With DFT-r2SCAN, we obtain for Fe$_4$NaN$_4$ (#1) a total magnetic moment per atom of 0.0 μB/atom.
With r2SCAN+U, we obtain for TaCuSr$_2$O$_6$ (#87) a calculated E$_g$ of 1.2 eV.
With DFT-r2SCAN, we obtain for the WTa$_3$(010) surface (#71) a work function Φ of 4.8 eV.
With r2SCAN+rVV10, we obtain for VRuO$_5$ (#129) a total magnetic moment per atom of 0.1 μB/atom.
With ab initio molecular dynamics (r2SCAN, at a learned potential's melting point), we obtain for NaIn3 (Pnma) (temperature: melting, phases: both) (remark: with its light atoms made heavier) a mean self-diffusion coefficient D of the liquid at the calculated melting temperature from ab initio molecular dynamics of 0.5 10⁻⁵ cm²/s.
With r2SCAN+U, we obtain for CuRh2O4 (I41/amd) a total magnetic moment per atom of 0.1 μB/atom.
With DFT-r2SCAN, we obtain for Sr9Mo7O24 (R-3) a ρ of 5.84 g/cc, a formation energy with respect to competing phases of 37 meV/atom, a cohesive energy of the solid of 5.75 eV per atom and a DOS at E$_F$ of 0.11 per eV per atom.
Calculations on GaCoGe$_2$ (#139) with DFT-r2SCAN yield a ρ of 6.83 g/cc, a formation energy with respect to competing phases of 258 meV/atom, a cohesive energy of the solid of 3.68 eV per atom and a DOS at E$_F$ of 0.33 per eV per atom.
With DFT-r2SCAN, we obtain for a (010)-oriented surface of yttrium zirconate (Y$_2$Zr$_2$O$_7$) (#38) an E$_{surf}$ of 0.9 J/m^2.
With r2SCAN+rVV10, we obtain for SbI2Cl (P-1) a formation energy per atom of -0.6 eV per atom.
Calculations on nickel thiocyanate (Ni(SCN)$_2$) (#12) with DFT-HSE06 yield a calculated E$_g$ (direct) of 3.29 eV.
Calculations on Li2NiRh5B2 (P4/mbm) with DFT-r2SCAN yield a volume of 12 Å3/atom.
With r2SCAN+U, we obtain for Cs$_2$Fe$_2$HfO$_{11}$P$_2$ (#155) a maximum on-site magnetic moment of 3.64 Bohr magnetons, a spontaneous magnetization of 0.00 T and an energy of the lowest non-ferromagnetic order relative to the ferromagnetic state of -314 meV per magnetic atom.
Calculations on Al$_8$Fe$_7$ (#123) (double counting: fixed, bands: pbesol, kelvin: 600) with PBEsol+DMFT at 600 K with a fixed double counting yield a magnetic-ion contribution to the states at the poorer edge of the DMFT gap (0 if there is no gap or a wide band sets it) of 0.00 %.
Calculations on LiInGeAs (R-3m) with r2SCAN+rVV10 yield a volume of 22 Å3/atom.
Calculations on GaSr$_3$O$_2$ (#62) with DFT-r2SCAN yield a formation energy per atom of -1.9 eV per atom.
Calculations on MnCuLiGeO$_4$ (#82) with r2SCAN+U yield a formation energy per atom of -1.8 eV per atom.
With DFT-r2SCAN, we obtain for TiSi2N4 (Pnma) a volume of 10 Å3/atom.
With DFT-r2SCAN, we obtain for Mn$_4$N$_3$ (#4) a total magnetic moment per atom of 0.0 μB/atom.
With r2SCAN+rVV10, we obtain for InZn$_2$AgSe$_4$ (#121) a rigidity modulus of 19 GPa and an elastic modulus (E) of 53 GPa.
Calculations on Be$_4$AlHC$_2$O (#186) with diffusion Monte Carlo on cohesion (with LDA's fixed nodes) yield a DMC cohesive energy of 4.85 eV per atom.
Calculations on MnCo2Si2 (C2/m) with DFT-r2SCAN (remark: the magnetic order is undecided) yield a total magnetic moment per atom of 0.7 μB/atom.
Calculations on yttrium oxycyanamide (Y$_2$O$_2$(CN$_2$)) (#71) with AFQMC on cohesion (with the RPA's size correction) yield an E$_{coh}$ (AFQMC) of 6.81 eV per atom and a relative correlation contribution to the cohesive energy of 31 %.
With r2SCANh, we obtain for LaNbO4 (P21/c) (remark: the crystal is unstable) an energy released on reacting with solid Si of 1.68 eV per Si atom.
Calculations on Fe$_4$Ba$_3$O$_9$ (#204) with r2SCAN+U yield a μ₀M (noncollinearity allowed) of 0.00 T and a ΔE = E(FM) − E(lowest order, noncollinear included) of 260 meV per magnetic atom.
Calculations on Gd3Al5O12 (P-3m1) with DFT-r2SCAN yield a maximum on-site magnetic moment of 6.83 Bohr magnetons, a spontaneous magnetization of 0.00 T and an energy of the lowest non-ferromagnetic order relative to the ferromagnetic state of -6 meV per magnetic atom.
With PBEsol+DMFT at 600 K with a fixed double counting, paramagnetic, we obtain for MnVC (#129) (double counting: fixed, bands: pbesol, kelvin: 600) a paramagnetic DMFT band gap of 0.0 eV, a largest PM-state long-lived site magnetic moment along one axis calculated with DMFT of 2.55 Bohr magnetons and a largest DMFT instantaneous local moment m$_{inst}$ along the spin quantisation axis of 3.07 Bohr magnetons.
Calculations on CrAuF$_3$ (#1) with r2SCAN+U yield a formation energy per atom of -2.4 eV per atom.
Calculations on Rh$_2$FeCuO$_5$ (#36) with r2SCAN+U+rVV10 yield a rigidity modulus of 55 GPa and an elastic modulus (E) of 148 GPa.
Calculations on TiCu$_2$O$_4$ (#74) with r2SCAN+U yield a maximum on-site magnetic moment of 0.81 Bohr magnetons, a spontaneous magnetization of 0.32 T, an absolute spin polarisation at the Fermi level of 100 % and an energy of the lowest non-ferromagnetic order relative to the ferromagnetic state of 15 meV per magnetic atom.
Calculations on ZrGeTe$_3$ (#43) with r2SCAN+rVV10 yield a total magnetic moment per atom of 0.0 μB/atom.
Calculations on Na2CuCoSe2 (Pmma) (double counting: fixed, bands: r2scan, kelvin: 600) with r2SCAN+DMFT at 600 K with no U on the anions and a fixed double counting yield a magnetic-ion contribution to the states at the poorer edge of the DMFT gap (0 if there is no gap or a wide band sets it) of 53 %.